DFT results

We ran ωB97X-D3(BJ) on gaseous COBr (name: bromooxocarbon) and found that its C-O distance is 1.139 Å, its C-Br distance is 2.110 Å and its Br-C-O angle is 129 degrees.
When gaseous FCO (name: fluoroformyl radical) is calculated with ωB97X-D3(BJ), the C-O distance is 1.166 Å, the C-F distance is 1.329 Å and the F-C-O angle is 128 degrees.